Calculated properties

We ran r2SCAN meta-GGA on Ti3Pt3Sn2Ge (P3m1) and found that its volume is 19.0 Å³ per atom. When ReCl5 (I4/m) is calculated with r2SCAN+rVV10, the density is 4.14 g/cm³, the energy above competing phases is 115 meV/atom and the cohesive energy is 3.17 eV/atom. When ReCl5 (monoclinic, P21/c) is measured, the density is 3.9 g/cm³. We ran r2SCAN meta-GGA on Zr2MnFe3 (P6_3/mmc) and found that its formation energy is -0.17 eV per atom. When SrPdO3 (Cmcm) is calculated with DFT (PBE), the net magnetic moment is 0.00 μB per atom. When UVO5 (P222_1) is calculated with r2SCAN+rVV10, the net magnetic moment is 0.00 μB per atom. When LiMn2BO4 (I-42m) is calculated with r2SCAN meta-GGA, the formation energy is -2.18 eV per atom. We ran r2SCAN meta-GGA on Hf3Mo2Ga4 (P6_3/mcm) and found that its formation energy is -0.44 eV per atom. We ran DFT (PBE) on Cs2CaVCl6 (Fm-3m) and found that its calculated least direct gap is 1.36 eV. We ran DFT (PBE) on GeTa2O6 (C2/c) and found that its calculated least direct gap is 2.53 eV. We ran r2SCAN meta-GGA on spinel Y2MgS4 (Fd-3m) and found that its calculated least direct gap is 2.27 eV. When Heusler YAu2In is calculated with DFT (PBE), the shear modulus is 21.6 GPa and the Young's modulus is 60 GPa. We ran r2SCAN+rVV10 on SrLuCuSe3 (Cmcm) and found that its formation energy is -1.76 eV per atom.